| Crystal | Space group | System | Theory | Remark | Result | measured |
|---|---|---|---|---|---|---|
| ordered Sn0.6Si0.4 | Cm | - | LAK | - | m_h* (harmonic average over directions) 0.110 m0 | - |
| Ag2Te | F-43m | at 2 GPa | DFT (PBE) | doubtful: the average over energy may be far from the value at the Fermi level itself, and can even change the other way | density of states within about 0.2 eV of the Fermi energy 0.113 states/eV per atom | - |
| LiFe2OF5 | Pc | - | PBE+U | - | V/N 11.4 Å3/atom | - |
| KLaHf2O6 | Amm2 | - | MACE-MPA-0 (machine-learned potential) | - | frequency of the lowest Γ-point optical mode (negative values denote imaginary frequencies) -30.81 cm⁻¹ | - |
| ordered Na0.5Li0.5AlO2 | Pc | +2% biaxial strain in the (100) plane | DFT (PBE) | - | longest Al–X distance (X = first-shell neighbor) 1.819 Å; out-of-plane strain normal to (100) -0.984 % | - |
| OsFeSb3As | Pm | - | SevenNet-l3i5 (machine-learned potential) | without LO-TO splitting | highest optical phonon frequency at Γ 270 cm⁻¹ | - |
| Co2NiAg | I4/mmm | - | DFT (PBEsol) | - | magnetic moment per atom 0.98 μB/atom | - |
| LaScSi2O7 | C2 | +2.4% biaxial strain in the (010) plane, other dimensions held | DFT (PBEsol) | - | average electron effective mass 2.39 m0 | - |
| zinc-blende CdSe | - | at 4 GPa | HSE06 hybrid DFT | - | calculated VBM–CBM gap 1.40 eV | CdSe (sphalerite, F-43m) at ambient pressure: band gap 1.7 eV (300 K, direct) |
| AuMnSb | I-4m2 | - | DFT (PBE) | - | lattice parameter a 4.583 Å; unit-cell edge length c 6.347 Å; crystal density 9.309 g/cm^3; mean nearest-neighbor separation 2.787 Å | - |
| Pd2NiCd | Pmm2 | spins alternating (010) planes | DFT-LDA | - | maximum spin magnetic moment on a single atom 0.000 Bohr magnetons; total energy relative to the FM-initialised calculation 4.08 meV per Ni atom | - |
| Ba2TiRuO6 | Fm-3m | - | DFT (PBE) | - | formation energy per atom -2.45 eV per atom | - |
| HfSe2 | P6_3mc | - | HSE06@PBE | - | calculated VBM–CBM gap 1.13 eV | HfSe2 (P-3m1): band gap 1.1 eV |
| Nb3TaN4 | Pm-3m | - | r2SCAN meta-GGA | - | V/N 10.9 Å3/atom | - |
| ordered Si0.5Ge0.25Sn0.25 | P-4m2 | -1% uniaxial strain along [001] | HSE06@PBE | - | calculated direct band gap 0.783 eV | - |
| Hf3Si3N8 | R3 | - | DFT (PBEsol) | - | second-order elastic constant C13 85.66 GPa; second-order elastic constant C33 373.0 GPa; second-order elastic constant C44 72.79 GPa; Voigt-Reuss-Hill Poisson ratio ν_VRH 0.295; longitudinal sound velocity v_l (polycrystalline) 5.884 km s⁻¹; polycrystalline transverse sound velocity 3.174 km s⁻¹ | - |
| SnHgSe2 | Cm | +1% biaxial strain in the (001) plane | PBE+D3(BJ) | - | lattice parameter a 11.86 Å; lattice parameter b 4.159 Å; unit-cell edge length c 4.534 Å; crystal density 7.559 g/cm^3; mean nearest-neighbor separation 2.674 Å; shortest Sn–X distance (X in the first shell) 2.631 Å | - |
| Nb4MnAs | P4/mcc | - | DFT (PBE) | - | lattice parameter a 6.243 Å; unit-cell edge length c 5.209 Å | - |
| Ba2ZrPbO6 | P4/mmm | - | DFT (PBE) | - | V/N 15.8 Å3/atom | - |
| Zr4CN3 | Pmmm | on the lattice of Ti4CN3 | DFT (PBEsol) | - | mean nearest-neighbor separation 2.108 Å; avg. NN distance at the Zr site (6 neighbors) 2.113 Å | - |
| HfSnSi2O8 | Immm | - | DFT (PBE) | - | bulk modulus B_0 224 GPa | - |
| Al2AsBi | P3m1 | on the lattice of Al2AsSb | HSE06 hybrid DFT | - | calculated VBM–CBM gap 0.28 eV | - |
| β-NaS | - | +1% biaxial strain in the (0001) plane | PBE+D3(BJ) | - | average electron effective mass 0.53 m0 | - |
| Re2OsB2 | P4/mbm | - | r2SCAN meta-GGA | - | density of states within about 0.2 eV of the Fermi energy 0.523 states/eV per atom | - |
| HfGe2Si3N8 | C2 | - | SevenNet-0 (machine-learned potential) | - | bulk modulus B_0 160 GPa | - |
| Ge3C | P-4m2 | -2.4% biaxial strain in the (110) plane | DFT (PBE) | - | density of states within about 0.2 eV of the Fermi energy 0.055 states/eV per atom | - |
| WSSe | R3m | - | r2SCAN meta-GGA | doubtful: it includes the strain energy of another functional's geometry | formation energy per atom -0.76 eV per atom | - |
| LaYTa2O8 | P2 | +3% shear strain between [010] and [100] | DFT (PBE) | - | m_h* (harmonic average over directions) 2.362 m0; strain energy 2.139 meV/atom; stress in shear 1.702 GPa | - |
| ScTaO4 | P2_1/c | - | GW (G0W0 from PBE) | - | calculated VBM–CBM gap 3.99 eV | - |
| scheelite-type NaO4I | I4_1/a | - | GW (G0W0 from PBE) | - | calculated direct band gap 4.254 eV | - |
| CsCoTlF6 | Imma | - | r2SCAN meta-GGA | - | maximum spin magnetic moment on a single atom 2.760 Bohr magnetons | - |
| Ga5AlSb6 | P3m1 | at 3 GPa | r2SCAN meta-GGA | - | V/N 27.6 Å3/atom | - |